Simulation summary

At the transition-state theory on r²SCAN+rVV10 level, bis(cyclopentadienyl)dimethylhafnium adsorbed on a full inhibitor layer of acetic acid (bound by AcOH + NH2* → C2H3O2* + NH3; 4.3 per nm²), less one molecule per cell, on NH₂/NH-terminated amorphous Si₃N₄ (4.3 NH₂/nm², 4.3 NH/nm²) (lateral cell area: 1.16 nm²) (remark: not checked against measurements; one patch of a glass that a learned potential made; the slab has a lower form; with estimated vibrations) shows an Arrhenius activation energy of molecular desorption at 250 °C of 0.82 eV, a log10(A_des / s⁻¹) for molecular desorption at 250 °C of 17.8, a 150 °C rate constant for desorption as the intact molecule, as log10(k/s⁻¹) of 8.0, a 250 °C rate constant for desorption as the intact molecule, as log10(k/s⁻¹) of 9.9 and a 350 °C rate constant for desorption as the intact molecule, as log10(k/s⁻¹) of 11.1.

According to ωB97M-V//ωB97X-D3(BJ), the gas-phase dissociative electron attachment e⁻ + SiMe3(NH2) → SiMe2(NH2) + CH3⁻ (remark: not checked against measurements) has a minimum energy thermochemically required for the reaction at 0 K of 3.92 eV.